First-principles data

DFT-LDA predicts that the (110) face of germanium diselenide (I-42d) (t_film = 6.4 Å) has an ionization energy of 5.9 eV.

GGA-PBE predicts that the (11-20) face of ordered Ga0.5Al0.5As0.5Sb0.5 (P3m1) (t_film = 6.3 Å) has a mean nearest-neighbor separation of 2.541 Å, a slab thickness d between the centres of the outermost atoms of 4.933 Å and a minimum atomic pair distance r_min of 2.433 Å.

rev-vdW-DF2 predicts that the (110) face of fluorite-type cobalt disilicide (t_film = 9.4 Å) (remark: doubtful: it includes the strain energy of another functional's geometry) has an E_surf of 2.0 J/m^2.

PET-OMat-S (machine-learned potential) gives NiRuAl2 (P4/mmm) an ω_max(Γ) of the simulation cell of 398.8 1/cm.

GGA-PBE gives K2WBr6 (Fm-3m) (remark: doubtful) an average DOS within approximately ±0.4 eV of the Fermi level of 0.761 states/eV per atom.

r²SCAN predicts that the (11-20) face of CaMg2Bi2 (P-3m1) (t_film = 9.6 Å) has an ionization energy of 4.3 eV.

DFT-LDA gives the neutral O vacancy (VO) in cuprite-type silver oxide (Pn-3m) (48-atom supercell, O-rich conditions) a ΔEf of 0.8 eV.

PET-OMat-S (machine-learned potential) gives CsCrS2 (R-3m) an average volume per atom of 23 Å3/atom.

GGA-PBEsol gives the (110) face of MoGeSi (I4mm) (t_film = 11.5 Å) an electron work function of 4.3 eV.

GGA-PBEsol gives the (10-10) face of B4 zinc oxide (t_film = 11.2 Å) a mean nearest-neighbor separation of 1.921 Å, a slab thickness d between the centres of the outermost atoms of 9.368 Å and a minimum atomic pair distance r_min of 1.847 Å.

WC predicts that the (110) surface of Mg3Zn2O5 (I4/mmm) (6.4 Å film) (remark: doubtful: it includes the strain energy of another functional's geometry) has an E_surf of 1.1 J/m^2.

r2SCAN+SOC gives a neutral Ti-on-vanadium antisite defect (Ti_V) in TiVGe4 (F222) (relative to the pure elements, supercell of 36 atoms) (remark: doubtful: it includes the strain energy of another functional's geometry) a ΔEf of -1.0 eV.